Computed values

Q: What does PBEsol give for the band of the symmetric W-O stretch of O bonded to Mo and two W (mixed with the Mo-O stretch of O bonded to Mo and two W; one mode per cell) at the reacting site before the step MoO2Cl* → MoO2* + Cl* (earlier: MoO2Cl2 dissociates at its bond to Cl) on uncovered (110) face of tungsten (1.1 nm² surface cell) (remark: such values missed their lab check in r2SCAN+rVV10; other bonds also changed, which the equation doesn't show)?
A: The harmonic vibrational frequency is 444 cm-1.